DFT results

RhMnTiGe [F-43m] was studied in MS2, where its mh* (harmonic average over directions) equals 0.400 m0.
Within r²SCAN, Na5AgAs2S8 [Pm] (+1.5% uniaxial strain along [010]) (remark: doubtful) is found to have a mh* (harmonic average over directions) of 3.053 m0.
Si2CN4 [Aea2] (-4.5% biaxial strain in the (010) plane) was studied in GLLB-SC (remark: doubtful), where its mh* (harmonic average over directions) equals 1.991 m0.
Within r²SCAN, Ag2BaSiO3Se [Cmm2] ((100)-plane biaxial strain: -2%) (remark: doubtful) is found to have a mh* (harmonic average over directions) of 1.570 m0.
Within rMS-RPBEl, InCsSe [P4/nmm] is found to have a mh* (harmonic average over directions) of 1.399 m0 and a median optical transition energy of 3.490 eV.
Within TASK, KLaF4 [P4/mmm] (with the lattice vectors of LaAgF4) (remark: doubtful) is found to have a mh* (harmonic average over directions) of 2.729 m0.
HfScNO2 [I212121] ((001)-plane biaxial strain: +2%) was studied in r²SCAN, where its mh* (harmonic average over directions) equals 0.970 m0, its energy relative to the unstrained structure equals 12.44 meV per atom and its average in-plane stress (tensile positive) equals 8.285 GPa.
Na2TlNbO4 [I-42m] (+1% biaxial strain in the (110) plane) was studied in DFT-LDA, where its mh* (harmonic average over directions) equals 1.978 m0, its energy relative to the unstrained structure equals 0.463 meV per atom and its average in-plane stress (tensile positive) equals 0.471 GPa.
Within HSE, SnHgAu2SSe3 [Cm] (remark: doubtful: the gap is so narrow that the bands may be inverted) is found to have a mh* (harmonic average over directions) of 0.119 m0.
Within TASK, Hg2Pb3S5 [I4/mmm] is found to have a mh* (harmonic average over directions) of 0.488 m0.
FePSe [P21/c] (+1.5% strain applied along the [001] axis) was studied in GAM (remark: doubtful: the gap is so narrow that the bands may be inverted), where its mh* (harmonic average over directions) equals 0.920 m0.
Within r²SCAN, ordered Ga0.25Al0.75P0.5Sb0.5 [Amm2] (-1% strain applied along the [001] axis) is found to have a mh* (harmonic average over directions) of 0.237 m0, an energy relative to the unstrained structure of 0.586 meV per atom and an axial stress under uniaxial loading (tensile positive) of -0.758 GPa.